compound & symmetry & case & theory & result \\
\hline
NaAg2AlF6 & Fm-3m & at 4.5 GPa & PET-OMat-S (machine-learned potential) & volume 12.3 Å³ per atom \\
Cu$_{6}$BiSn & P$\bar{6}$m2 & - & SevenNet-l3i5 (machine-learned potential) & bulk modulus 87 GPa \\